DFT results

formula & system & functional & remark & result \\
\hline
the gas-phase reaction Si(NMe2)3(NEtMe) → Si(NHMe)(NMe2)3 + C2H4 & - & ωB97M(2)//PBE0-D3(BJ) & not checked against measurements & activation enthalpy at 298 K (one step) 283.3 kJ/mol \\
gas-phase reaction GeEtCl3 → GeHCl3 + C2H4 & - & CCSD(T)//PBE0-D3(BJ) & not checked against measurements & activation enthalpy at 298 K (one step) 366.9 kJ/mol \\
gas-phase reaction GeF4 + H2S → GeF3(SH) + HF & - & CCSD(T)//PBE0-D3(BJ) & not checked against measurements; the barrier from the reactants' complex may be much higher & activation enthalpy at 298 K (one step, from separated reactants) 96.7 kJ/mol \\
ligand redistribution GeCl$_4$(g) + SiH$_3$N(CH$_3$)$_2$(g) → GeCl$_3$N(CH$_3$)$_2$(g) + SiH$_3$Cl(g) & - & PW6B95-D3(BJ)//ωB97X-D3(BJ) & not checked against measurements; part of the path wasn't followed, so the barrier may be higher & activation enthalpy at 298 K (from separated reactants, singlet path) 50.9 kJ/mol \\
the gas-phase reaction Si(CH3)3(OC(CF3)(CHC(CF3)(O))) → Hhfac + Si(CH2)(CH3)2 & Hhfac: hexafluoroacetylacetone (enol) & PBE0-D3(BJ)//ωB97M-V & the same calculation in ωB97M-V missed its lab check on main-group barriers; the saddle lies below the separated products & activation enthalpy at 298 K (one step) 280.1 kJ/mol \\
gas-phase reaction SiH3(CF3) → SiH2 + CHF3 & - & ωB97M-V//PBE0-D3(BJ) & this method missed its lab check & activation enthalpy at 298 K (one step) 304.0 kJ/mol; Gibbs energy of activation at 298 K and 1 bar (one step) 301 kJ/mol; Gibbs energy of activation at 500 K and 1 bar (one step) 299 kJ/mol; Gibbs energy of activation at 700 K and 1 bar (one step) 299 kJ/mol \\
gas-phase reaction Mo(NMe2)4 → MoH(NMe2)3 + MeN=CH2 & - & ωB97M-V//PBE0-D3(BJ) & not checked against measurements; the saddle lies below the separated products; unsure, as CCSD(T) disagrees; the products need a change of spin & activation enthalpy at 298 K (one step) 133.2 kJ/mol; Gibbs energy of activation at 298 K and 1 bar (one step) 131 kJ/mol; Gibbs energy of activation at 500 K and 1 bar (one step) 130 kJ/mol; Gibbs energy of activation at 700 K and 1 bar (one step) 129 kJ/mol \\
the gas-phase reaction BiH2(NHtBu) → BiH2(NH2) + Me2C=CH2 & - & r2SCAN-D4//PBE0-D3(BJ) & not checked against measurements & activation enthalpy at 298 K (one step) 221.3 kJ/mol \\
gas-phase reaction Co(acac)2 → Co(acac)(CH3) + CH3C(O)CHCO & acac: acetylacetonate & optB88-vdW//PBE0-D3(BJ) & the same calculation in ωB97M-V missed its lab check on main-group barriers; the saddle lies below the separated products; a bond opens before this saddle, over an unknown barrier & activation enthalpy at 298 K (one step) 206.7 kJ/mol \\
gas-phase reaction SiMe3(nPr) → SiHMe3 + propene & - & ωB97M-V//PBE0-D3(BJ) & not checked against measurements & activation enthalpy at 298 K (one step) 357.4 kJ/mol; Gibbs energy of activation at 298 K and 1 bar (one step) 358 kJ/mol; Gibbs energy of activation at 500 K and 1 bar (one step) 358 kJ/mol; Gibbs energy of activation at 700 K and 1 bar (one step) 358 kJ/mol \\
the gas-phase protolysis Ru(C2H5)Cp(CO)2 + HCl → Ru(C2H5)Cl(CO)2 + CpH & - & r2SCAN-D4//ωB97X-D3(BJ) (ωB97X-V for some structures) & the same calculation in ωB97M-V missed its lab check on activation energies; part of the path wasn't followed, so the barrier may be higher; a lower saddle may exist & activation enthalpy at 298 K (from separated reactants, singlet path) 101.4 kJ/mol \\
gas-phase reaction BCl2(NEt2) → BHCl2 + EtN=CHMe & - & ωB97M(2)//PBE0-D3(BJ) & not checked against measurements & activation enthalpy at 298 K (one step) 248.4 kJ/mol \\
gas-phase reaction SiH4 + H2O → SiH3(OH) + H2 & - & ωB97M(2)//PBE0-D3(BJ) & not checked against measurements; the barrier from the reactants' complex may be much higher & activation enthalpy at 298 K (one step, from separated reactants) 161.3 kJ/mol \\
gas-phase formation of Ti(SiHCl$_2$)Cl$_3$ and HCl from TiCl$_4$ and SiH$_2$Cl$_2$ by silylation & - & r2SCAN-D4//ωB97X-D3(BJ) & not checked against measurements & activation enthalpy at 298 K (from separated reactants, singlet path) 182.5 kJ/mol \\
the gas-phase reaction Ga(OtBu)3 + H2O → Ga(OH)(OtBu)2 + tBuOH & - & ωB97M-V//PBE0-D3(BJ) & not checked against measurements; the saddle lies below the separated products; the reactants first form a complex; the barrier from the reactants' complex may be much higher & activation enthalpy at 298 K (one step, from separated reactants) -35.6 kJ/mol; Gibbs energy of activation at 298 K and 1 bar (one step, from separated reactants) 9 kJ/mol; Gibbs energy of activation at 500 K and 1 bar (one step, from separated reactants) 40 kJ/mol; Gibbs energy of activation at 700 K and 1 bar (one step, from separated reactants) 70 kJ/mol \\
gas-phase reaction GeCl3(NHtBu) → GeCl3(NH2) + Me2C=CH2 & - & r2SCAN-D4//PBE0-D3(BJ) & not checked against measurements & activation enthalpy at 298 K (one step) 233.1 kJ/mol \\
gas-phase reaction Si(nPr)F3 → SiHF3 + propene & - & ωB97M(2)//PBE0-D3(BJ) & not checked against measurements & activation enthalpy at 298 K (one step) 334.7 kJ/mol \\
gas-phase reaction P(OEt)3 + NH3 → P(NH2)(OEt)2 + EtOH & - & ωB97M(2)//PBE0-D3(BJ) & not checked against measurements; the barrier from the reactants' complex may be much higher & activation enthalpy at 298 K (one step, from separated reactants) 209.5 kJ/mol \\
gas-phase reaction SiH3Cl → SiHCl + H2 & - & r2SCAN-D4//PBE0-D3(BJ) & the same calculation in ωB97M-V missed its lab check & activation enthalpy at 298 K (one step) 244.5 kJ/mol \\
the gas-phase reaction ZnMe(OEt) → ZnMe(OH) + C2H4 & - & r2SCAN-D4//PBE0-D3(BJ) & not checked against measurements & activation enthalpy at 298 K (one step) 238.3 kJ/mol \\
gas-phase reaction Al(dmap)I2 → Al(CH3)I2 + CH3N(CH3)CH2CHO & dmap: 1-dimethylamino-2-propoxide & rev-vdW-DF2//PBE0-D3(BJ) & the same calculation in ωB97M-V missed its lab check on main-group barriers; the saddle lies below the separated products & activation enthalpy at 298 K (one step) 255.7 kJ/mol \\
gas-phase reaction Si(NMe2)3(NiPr2) → SiH(NMe2)3 + iPrN=CMe2 & - & CCSD(T)//PBE0-D3(BJ) & not checked against measurements & activation enthalpy at 298 K (one step) 311.4 kJ/mol \\
the gas-phase reaction Si(CH3)3(OH) → Si(CH2)(CH3)2 + H2O & - & optB88-vdW//PBE0-D3(BJ) & the same calculation in ωB97M-V missed its lab check on main-group barriers; the saddle lies below the separated products & activation enthalpy at 298 K (one step) 285.3 kJ/mol \\
gas-phase reaction TiCp2Me2 + HF → TiCp2MeF + CH4 & - & PBE0-D3(BJ) & not checked against measurements; the barrier from the reactants' complex may be much higher & activation enthalpy at 298 K (one step, from separated reactants) 26.6 kJ/mol; activation entropy at 298 K and 1 bar (one step, from separated reactants) -146 J/(mol K) \\
the gas-phase reaction ScH3 + NH3 → ScH2(NH2) + H2 & - & CCSD(T)//PBE0-D3(BJ) & not checked against measurements; the reactants first form a complex; the barrier from the reactants' complex may be much higher & activation enthalpy at 298 K (one step, from separated reactants) -82.1 kJ/mol \\
the gas-phase ligand exchange TaCl5 + SiH3N(CH3)2 → Ta(N(CH3)2)Cl4 + SiH3Cl & - & ωB97M-V//ωB97X-D3(BJ) & not checked against measurements & activation enthalpy at 298 K (from separated reactants, singlet path) 5.8 kJ/mol \\
formation of RhH(CH$_3$)Cl(CO)$_2$ from RhCl(CO)$_2$ and CH$_4$ by gas-phase oxidative addition & - & r2SCAN-D4//ωB97X-D3(BJ) & the same calculation in ωB97M-V missed its lab check on activation energies & activation enthalpy at 298 K (from separated reactants, singlet path) 53.5 kJ/mol \\
gas-phase reaction SiH3Et → SiH4 + C2H4 & - & CCSD(T)//PBE0-D3(BJ) & not checked against measurements & activation enthalpy at 298 K (one step) 335.4 kJ/mol \\
gas-phase reaction AsH2(NMe2) → AsH + HNMe2 & - & ωB97M-V//PBE0-D3(BJ) & not checked against measurements; the products need a change of spin & activation enthalpy at 298 K (one step) 176.8 kJ/mol; Gibbs energy of activation at 298 K and 1 bar (one step) 178 kJ/mol; Gibbs energy of activation at 500 K and 1 bar (one step) 178 kJ/mol; Gibbs energy of activation at 700 K and 1 bar (one step) 179 kJ/mol \\
gas-phase reaction Ga(NEtMe)3 → GaH(NEtMe)2 + MeN=CHMe & - & r2SCAN-D4//PBE0-D3(BJ) & not checked against measurements & activation enthalpy at 298 K (one step) 142.6 kJ/mol \\
the gas-phase reaction Al(CH3CH(CH3)O)(C2H5)2 → Al(C2H5)2(CH3) + CH3CHO & - & r2SCAN-D4//PBE0-D3(BJ) & the same calculation in ωB97M-V missed its lab check on main-group barriers; the saddle lies below the separated products & activation enthalpy at 298 K (one step) 136.5 kJ/mol \\
the gas-phase reaction ZrCp2Me2 + HF → ZrCp2MeF + CH4 & - & r2SCAN-D4//PBE0-D3(BJ) & not checked against measurements; the reactants first form a complex; the barrier from the reactants' complex may be much higher & activation enthalpy at 298 K (one step, from separated reactants) -18.8 kJ/mol \\